First-principles data

tetragonal Mn2SrAs2 [No. 139] / r²SCAN / mass density: 5.28 g cm⁻³ / energy relative to competing phases: -117 meV/atom / cohesive energy: 3.72 eV atom⁻¹
cubic SnTi3C4 [No. 221] / r²SCAN / mass density: 5.89 g cm⁻³ / energy relative to competing phases: 523 meV/atom / cohesive energy: 6.18 eV atom⁻¹ / total density of states (TDOS) at E_F: 0.14 per eV per atom
orthorhombic InAgSeS [No. 24] / r2SCAN+rVV10 / mass density: 5.37 g cm⁻³ / energy relative to competing phases: 5 meV/atom / cohesive energy: 3.41 eV atom⁻¹
cubic ReNiBa2O6 [No. 225] / r²SCAN / mass density: 7.85 g cm⁻³ / energy relative to competing phases: 31 meV/atom / cohesive energy: 5.64 eV atom⁻¹ / total density of states (TDOS) at E_F: 0.50 per eV per atom